DFT results

AgCuIn2Se2Te2 [C2] was studied in optPBE-vdW (remark: doubtful: it includes the strain energy of another functional's geometry), where its energy of formation equals -0.3 eV per atom.
Within PBEsol, neutral antisite Hf on the Co sublattice (HfCo) in HfCoP [Pnma] (periodic cell with 24 atoms) (remark: doubtful) is found to have a net spin moment of the cell of 0.483 μB and a largest spin moment on one atom of 0.106 μB.
Within PET-OMat-S (machine-learned potential), a neutral missing Mg atom (VMg) in CaMg2Co9 [R-3m] (relative to the pure elements, supercell of 36 atoms) is found to have a defect formation energy of 2.5 eV.
Within PBEsol, Li substituting for Ga in Sr2RhGa [R3m] (1 in 7) is found to have a substitution energy of 1.2 eV.
Within PBEsol, the (010) surface of PbCd3S4 [Cm] (4.2 Å film) (remark: doubtful: this method may have relaxed the cell to another structure than the given one) is found to have an electron affinity of 3.4 eV.
A (100)-oriented surface of Zr4NbN4 [I4/m] (film 10.6 angstroms in thickness) was studied in PBEsol, where its density of states within about 0.2 eV of the Fermi level equals 0.455 states/eV per atom.
The (010) surface of TlInF3 [C2/m] (8.7 Å film) was studied in HISS, where its electron affinity equals 2.7 eV.
A (001)-oriented surface of rock-salt strontium polonide (film 16.9 angstroms in thickness) was studied in HSE06, where its theoretical smallest direct gap equals 2.376 eV.
Within vdW-DF3-opt1, the (010) surface of MnP-type IrSi [Pnma] (8.1 Å film) is found to have a density of states within about 0.2 eV of the Fermi level of 0.470 states/eV per atom.
Within PET-OMat-S+D3(BJ) (machine-learned potential), ordered HfSe1.75S0.25 [Pm] is found to have a volume of 24 Å³ per atom.
BaPt2Al2 [I4/mmm] was studied in WC (remark: doubtful: it includes the strain energy of another functional's geometry), where its energy of formation equals -0.9 eV per atom.
Sb at the As position (SbAs) in ordered ScP0.5As0.5 [P4/mmm] (substituted fraction x = 1/8) was studied in r2SCAN+rVV10, where its density of states within about 0.4 eV of the Fermi level equals 0.114 states/eV per atom.
Within AM05, SrAg4Zn [P-6m2] is found to have a density of states within about 0.4 eV of the Fermi level of 0.404 states/eV per atom.
Pd at the Pt position (PdPt) in YPt2Ge [P63/mmc] (substituted fraction x = 1/16) was studied in HSE06, where its density of states within about 0.4 eV of the Fermi level equals 0.286 states/eV per atom.
Within PBEsol, a (001)-oriented surface of Sc4FeGa [C2/c] (film 10.6 angstroms in thickness) is found to have a surface energy of 1.6 J/m².
The (110) surface of BeZnTe2 [I-42d] (4.1 Å film) was studied in PBEsol, where its electron affinity equals 3.0 eV.
A (100)-oriented surface of SrNiGa3 [I4mm] (film 8.5 angstroms in thickness) was studied in r2SCAN+rVV10, where its density of states within about 0.2 eV of the Fermi level equals 0.584 states/eV per atom.
Mg3Y2Co2 [Cmmm] was studied in PBEsol, where its lattice constant a equals 3.725 Å, its lattice constant b equals 20.95 Å, its lattice constant c equals 3.763 Å, its density equals 4.169 g/cm³, its mean distance to the nearest neighbour equals 2.706 Å and its shortest distance between two atoms equals 2.278 Å.
ZrRhCuZn [F222] was studied in PBEsol, where its volume equals 15 Å³ per atom.
Within PBEsol, a (100)-oriented surface of ordered Mg2In2.5Ga0.5 [P-1] (film 10.2 angstroms in thickness) is found to have a surface energy of 0.7 J/m².
Within PBEsol, a neutral S vacancy in Zr2S3 [P-31c] (40-atom cell, Zr-rich) is found to have a defect formation energy of 1.3 eV.
Within r2SCAN, NaMg2InSe4 [Ama2] is found to have a volume of 28 Å³ per atom.
Hf at the Zr position (HfZr) in Sr2ZrAlO6 [Fm-3m] (substituted fraction x = 1/4) was studied in WC, where its density of states within about 0.4 eV of the Fermi level equals 0.477 states/eV per atom.
Within r2SCAN+SOC, neutral antisite Cu on the Ti sublattice (CuTi) in HfTiCu2Ge4 [P4mm] (periodic cell with 32 atoms) is found to have a density of states within about 0.4 eV of the Fermi level of 0.361 states/eV per atom.